Computed values

compound & space group & system & theory & remark & result \\
\hline
L21 TaFe$_{2}$Al & - & (110) biaxial strain, ε = +2.4% & HSE06 hybrid DFT & - & calculated electronic band gap 1.41 eV \\
MgHg$_{3}$Te$_{4}$ & No. 156 & - & DFT (PBEsol) & - & lowest zone-centre optic mode frequency (negative when imaginary) 17.99 cm^-1 \\
MgAg$_{4}$Sn & No. 216 & cell parameters taken from MgCu$_{4}$Sn & DFT (PBEsol) & without LO-TO splitting & maximum zone-center phonon frequency (no LO-TO splitting) 472 cm^-1 \\
Ag$_{4}$SrAs$_{2}$ & No. 166 & - & DFT-LDA & - & DOS within ~0.2 eV of E$_{F}$ 0.134 states/eV per atom \\